Task: estimate the RPBE//rev-vdW-DF2 result for conversion of adsorbed cyclo[CCHCHCHCH] to adsorbed CHCHCHCHC on IrAl(110) terminated by both Al and Ir.
Answer: activation energy from the adsorbed reactant 1.01 eV

Q: What does RPBE//rev-vdW-DF2 give for BH2OH* → BHOH* + H* on Mo(110)?
A: The activation energy from the adsorbed reactant is 0.16 eV and the E_a,app (from the gas-phase reactant) is -1.31 eV.